compound & case & theory & remark & result \\
\hline
pristine (010) facet of Pnma NiSi (smallest lattice constant b) & Cl atom (bonded to Mo, and to Si of the surface) of intact adsorbed MoO2Cl2, coverage 0.89 per nm² & r²SCAN ΔSCF on r²SCAN+rVV10 geometries & not checked against measurements; the thin slab distorts; the surface is metastable, as it has a lower form & Cl 2p3/2 core-electron binding energy shift (ΔCEBE) relative to Cl bound to Mo in an isolated MoO2Cl2 molecule once the adsorbate-free substrate's work function is added -2.89 eV; initial-state part of BE(Cl 2p3/2) + Φ(adsorbate-free surface) − BE(2p3/2 of Mo-bonded Cl in MoO2Cl2 gas) -0.44 eV; final-state contribution to the Cl 2p3/2 core-level shift relative to Cl bonded to Mo in gas-phase MoO2Cl2, with the work function of the adsorbate-free surface added -2.45 eV \\
isolated system of one neutral argon atom and one neutral titanium atom & lowest electronic state found, spin-unrestricted & scalar-relativistic r²SCAN & - & ⟨S**2⟩ at r = 3 Å 6.00 \\
CHNH2(ads) → CHNH(ads) + H(ads) on Si-terminated IrSi(011) (axes b < a < c) & - & rev-vdW-DF2 & - & N-H separation at the saddle point for the dissociating bond 1.36 Å; TS imaginary mode frequency with a frozen slab (absolute value) 1328 cm⁻¹; Bader charge on the adsorbate in the transition state (net) -1.08 e; ZPVE correction to the forward barrier height -0.19 eV \\
interstitial O at the asymmetric 22° grain boundary (10 -9 -1 7)/(5 -11 6 7) in hcp Ru & site ranked 85 of 136 from the most stable by a learned potential, 0.84 solute atoms per nm² & LAK + Landauer transport & the same calculation in r2SCAN missed its lab check on pure metals' clean boundaries & solute contribution to the specific grain boundary resistance 0.059 fΩ m²; specific resistance 0.723 fΩ m²; electron reflection coefficient R (mean), (10 -9 -1 7) side incidence 53.0 %; electron reflection coefficient R (mean), (5 -11 6 7) side incidence 54.1 %; Landauer G/A 0.7402 ×10¹⁵ S/m² \\